Within r2SCAN meta-GGA, trigonal AgCsF6Si (P312) is found to have an average high-frequency dielectric constant of 1.948, a long-wavelength index of refraction (isotropic average) of 1.396 and a birefringence (ne − no) of -0.030.
Within r2SCAN meta-GGA, orthorhombic Al2GaP3 (Immm) (remark: without LO-TO splitting) is found to have an ω_max(Γ) of 298 cm⁻¹.
Within HSE06 hybrid DFT, hexagonal SnTi2 (P63/mmc) (under biaxial strain of -3% in the (0001) plane) is found to have an E_strained − E_unstrained of 36.51 meV per atom and an average in-plane stress (tensile positive) of -11.50 GPa.
ScAuS2 (P3m1) was studied in AM05, where its structural energy difference relative to the R-3m form equals 125.6 meV per atom.
Within HSE06+D3, GaBNAs (P-6m2) (-2% biaxial strain in the (0001) plane) is found to have a calculated E_gap of 0.50 eV.
rhombohedral Ga2SeY2 (R-3m) was studied in HSE06 hybrid DFT, where its electronic density of states near the Fermi level (within about 0.2 eV) equals 0.182 states/eV per atom.
cubic Nb3Se (Pm-3n) was studied in HSE12s+SOC, where its K0 equals 181 GPa.
Within MACE-MPA-0 (machine-learned potential), hexagonal AlInY (P63/mmc) is found to have a frequency of the lowest Γ-point optical mode (negative values denote imaginary frequencies) of -29.13 cm⁻¹.